Simulation summary

| Formula | Space group | Theory | Calculated smallest direct gap [eV] |
|---|---|---|---|
| tetragonal NbSe4Y | I4_1/a, no. 88 | evGW0@r²SCAN | 1.380 |